With r2SCAN+rVV10, we obtain for the reaction O-H* + Hf(NMe2)4 → O-Hf(NMe2)3* + HNMe2 (Hf(NMe2)4 = tetrakis(dimethylamido)hafnium) at a full inhibitor layer of tris(dimethylamino)(methyl)silane (bound by SiMe(NMe2)3 + H* → SiC5H15N2* + C2H7N; 1.4 per nm²) on amorphous SiO2 with 4.1×10¹⁴ OH/cm² (surface cell area 1.45 nm²) (remark: not checked against measurements; one patch of a glass that a learned potential made; the slab has a lower form) a transition-state level, with the zero of energy at the separated reactants of -0.46 eV, an activation barrier from the adsorbed state of 0.49 eV, a reaction energy with the products still adsorbed, referenced to the separated reactants of -1.21 eV and a reaction energy from the separated reactants to the separated products of -0.84 eV.